hybrid DFT (HSE06) run on monoclinic Br4MnV (P2/m) finished: calculated monolayer band gap = 4.06 eV